First-principles data

GGA-PBEsol gives WOS(100) surface [No. 65] (6.9 Å film) an electronic DOS in a window of about ±0.2 eV centered on the Fermi energy of 0.774 states/eV per atom.
GGA-PBEsol gives the (100) surface of WMoSi4 [C2/m] (15.7 Å film) an electronic DOS in a window of about ±0.2 eV centered on the Fermi energy of 0.326 states/eV per atom.
GGA-PBEsol gives the (0001) surface of C40 VSi2 [P6222] (8.5 Å film) an electronic DOS in a window of about ±0.2 eV centered on the Fermi energy of 0.670 states/eV per atom, a spin polarization near EF of -5.04 % and a highest spin magnetic moment among all atomic sites of 0.833 μB.
GGA-PBE gives the (10-11) surface of mitrofanovite Pt3Te4 [R-3m] (3.4 Å film) an electronic DOS in a window of about ±0.2 eV centered on the Fermi energy of 0.288 states/eV per atom.